Computed values

Mg<sub>4</sub>Si<sub>7</sub>O<sub>18</sub> (Cccm) by HSE06 hybrid DFT => calculated band gap 5.6 eV
ordered Li<sub>2</sub>PdSn<sub>0.5</sub>Ge<sub>0.5</sub> (R3m) by r2SCAN+rVV10 => density 6.14 g/cm³, energy above competing phases 7 meV/atom, cohesive energy 3.42 eV/atom, states at Fermi level 0.34 per eV per atom
Ni<sub>4</sub>Ga<sub>2</sub>Ge<sub>5</sub>(01-12) surface (R-3m), spin-restricted by GGA-PBEsol => work function 4.5 eV
KMnSe<sub>2</sub> (I-42d) by r2SCAN meta-GGA (remark: the magnetic order is undecided) => magnetic moment 1.0 μB/atom
RbBa<sub>2</sub>VO<sub>5</sub>(112) surface (I4/mcm) by r2SCAN meta-GGA => surface energy 0.6 J/m2
Sb<sub>4</sub>As<sub>2</sub>Se<sub>3</sub> (C2/m) by r2SCAN+rVV10 => shear modulus 21 GPa, Young's modulus 53 GPa
ordered Cs<sub>1.5</sub>Na<sub>0.5</sub>WS<sub>4</sub> (P-3m1) by HSE06+D3 => magnetic moment 0.0 μB/atom
PuB<sub>6</sub>O<sub>12</sub> (R-3) by r2SCAN+rVV10 => calculated band gap 1.0 eV
BaSr4O5 (P63/mmc) by HSE06 hybrid DFT => calculated band gap 4.5 eV
Na<sub>8</sub>SnO<sub>6</sub> (R-3) by r2SCAN meta-GGA => magnetic moment 0.0 μB/atom
SrZn<sub>2</sub> (Imma) by r2SCAN meta-GGA => shear modulus 16 GPa, Young's modulus 42 GPa
MgFe<sub>6</sub>Sn<sub>6</sub> (Immm) by r2SCAN meta-GGA => density 7.94 g/cm³, energy above competing phases 102 meV/atom, cohesive energy 3.72 eV/atom, states at Fermi level 0.28 per eV per atom
Ti<sub>3</sub>Mo<sub>2</sub>N<sub>5</sub> (P6<sub>3</sub>/mmc) by r2SCAN meta-GGA => magnetic moment 0.0 μB/atom
tri-alpha-PbO2-type zinc tantalate by HSE06, of the electrons alone, at long wavelengths => birefringence 0.062, refractive index 2.152
Ba<sub>2</sub>Ag<sub>2</sub>NiO<sub>2</sub>Se<sub>2</sub> (I4/mmm) by HSE06 hybrid DFT => calculated band gap 1.5 eV
Hf<sub>2</sub>TiTa<sub>5</sub>Au<sub>2</sub> (Pmma) by r2SCAN meta-GGA => density 15.38 g/cm³, energy above competing phases 64 meV/atom, cohesive energy 6.60 eV/atom, states at Fermi level 0.95 per eV per atom
LiHoS2 (R-3m) by r2SCAN meta-GGA => density 4.87 g/cm³, energy above competing phases -59 meV/atom
Ag<sub>2</sub>In<sub>8</sub>As<sub>7</sub>Te<sub>3</sub> (C2) by r2SCAN meta-GGA => bulk modulus 52 GPa
cubic CaMn<sub>7</sub>O<sub>12</sub>(211) surface by r2SCAN meta-GGA => surface energy 1.3 J/m2
Y<sub>23</sub>AgAl<sub>8</sub>O<sub>48</sub> (Pm), gap: HSE06, wavelength: 589, thickness: 500 by r2SCAN with independent particles and HSE06's gap, where absorption reaches 1 per μm (remark: 0.43 eV above the gap) => photon energy at which absorption reaches 1 per μm 3.05 eV
Tm<sub>2</sub>TiO<sub>5</sub> (C2/c) by HSE06 hybrid DFT => volume 14 Å³/atom
ZrIBr<sub>2</sub> (Pmmn) by r2SCAN+rVV10 => magnetic moment 0.0 μB/atom
KBiTeS (P21/c) by r2SCAN+rVV10 => density 5.27 g/cm³, energy above competing phases 48 meV/atom, cohesive energy 3.05 eV/atom
BaB2O4 (Pbcn), compare: structure by BEEF-vdW against the same structure relaxed again => energy in BEEF-vdW above the lower structure in its try's report -14 meV per atom
Ag<sub>3</sub>VS<sub>4</sub> (Pmc2<sub>1</sub>) by r2SCAN+rVV10 => density 4.81 g/cm³, energy above competing phases 6 meV/atom, cohesive energy 3.81 eV/atom
Pd3Sn2Ge (Pnma) by r2SCAN meta-GGA => volume 18 Å³/atom
CuTe (copper monotelluride) (P-3m1) by r2SCAN meta-GGA => density 6.47 g/cm³, energy above competing phases 15 meV/atom, cohesive energy 3.16 eV/atom, states at Fermi level 0.55 per eV per atom [experimental value: CuTe (Pmmn): density = 7.1 g/cm³, cohesive energy = 578 kJ/mol, or 3 eV per atom (heats of formation)]
RhIr<sub>3</sub>P<sub>2</sub>(001) surface (I4<sub>1</sub>md) by r2SCAN meta-GGA => surface energy 2.0 J/m2
Y2MnSi4 (Amm2), neutral Mn vacancy, Mn-rich by r2SCAN meta-GGA => formation energy -0.2 eV
Cu5Sb4Te5 (Imm2), (011) surface by r2SCAN meta-GGA => surface energy 0.4 J/m2
CsCa3SiAs (P4/nmm) by r2SCAN meta-GGA => volume 34 Å³/atom
ThMn<sub>2</sub>Pt<sub>3</sub>Sb<sub>3</sub> (Imm2) by r2SCAN meta-GGA => density 10.56 g/cm³, energy above competing phases 126 meV/atom, cohesive energy 4.84 eV/atom, states at Fermi level 0.22 per eV per atom